Computed values

Q: What does HSE06 give for a Bi2Se3(0001) slab (space group #167) (6.5 Å slab)?
A: The mean nearest-neighbour distance is 2.751 Å, the extent of the slab's atomic coordinates along the surface normal is 4.925 Å and the minimum interatomic distance is 2.697 Å.

Q: What does PET-MAD-S 1.6 (machine-learned potential) give for YSc4AlN6 (space group #156)?
A: The C44 is 149.4 GPa and the VRH Poisson's ratio is 0.196.

Task: estimate the HSE06 result for tellurium-site bromine (BrTe) (5-fold site) in Sc4Te4Se (space group #12) (sublattice concentration 1/12).
Answer: substitutional energy 0.3 eV

Q: What does HISS give for a SrSbS2I(010) slab (space group #11) (15.7 Å slab) (remark: doubtful: it includes the strain energy of another functional's geometry)?
A: The surface formation energy is 0.2 J m-2.

Q: What does HSE06 give for Ba6ZrO8 (space group #225)?
A: The enthalpy of formation is -2.9 eV per atom.

Task: estimate the PBEsol result for a neutral native fluorine interstitial (F_i) in CsNaPbF6 (space group #149) (27-atom supercell).
Answer: total spin magnetic moment of the cell 1 Bohr magnetons and maximum local spin moment 0.479 Bohr magnetons

Q: What does mTASK give for silicon-site arsenic (AsSi) in andalusite (Al2SiO5) (sublattice concentration 1/4)?
A: The total spin magnetic moment of the cell is 0.996 Bohr magnetons and the maximum local spin moment is 0.249 Bohr magnetons.

Task: estimate the r²SCAN result for a NbNiGe(001) slab (space group #139) (6.4 Å slab).
Answer: work function Φ 3.7 eV

Task: estimate the HSE06 result for rhodium-site gold (AuRh) in Hf2RhAl3 (space group #166) (sublattice concentration 1/4).
Answer: density of electronic states g(E) within roughly 0.4 eV on either side of the Fermi level 0.502 states/eV per atom

Q: What does PET-OMat-S (machine-learned potential) give for neutral arsenic on the antimony site (AsSb) (site 1 of 3) in In5Ga3As5Sb3 (space group #8) (48-atom supercell, elemental reference states)?
A: The formation energy E_f is -0.5 eV.

Task: estimate the MACE-MPA-0 (machine-learned potential) result for Ag2Cu7 (space group C2/m).
Answer: enthalpy of formation 0.1 eV per atom

Q: What does PBEsol+DMFT give for a neutral vacancy on the oxygen sublattice (VO) (next to 2 Fe and 2 Zr) in Fe2ZrO5 (space group #63) (48-atom supercell)?
A: The largest long-lived d-shell local moment in the paramagnetic state is 4.750 Bohr magnetons and the instantaneous d-shell moment (maximum over sites) is 4.773 Bohr magnetons.